Calculated properties

1. Ru-doped Σ3 (112)[1-10] symmetric tilt grain boundary in bcc Mo, solute at the most compressed Mo site of the GB, 1 atom per 0.73 nm²: r²SCAN (remark: this method missed its lab check) dopant or impurity segregation energy, bulk Mo substitutional site as zero (negative if trapped) -0.15 eV